DFT results

According to r2SCAN meta-GGA, Ba2Mg6Sn3 (space group P-62m, No. 189) has an unscreened Drude plasma frequency ħω_p of 2.14 eV, a lowest principal unscreened plasma frequency of 1.59 eV, a ħω of the lowest plasmon of 10.77 eV, an αs (opaque sample) of 50 %, a daylight transmission at 10 nm thickness of 19 % and a width of the photon-energy range with hyperbolic dispersion of 0.00 eV. According to r2SCAN meta-GGA, Ni2IrZn (space group Cmmm, No. 65) has an unscreened Drude plasma frequency ħω_p of 4.85 eV, a lowest principal unscreened plasma frequency of 4.15 eV, a ħω of the lowest plasmon of 15.71 eV, a −Re(ε)/Im(ε) at a wavelength of 633 nm of 0.58, an αs (opaque sample) of 31 % and a daylight transmission at 10 nm thickness of 22 %.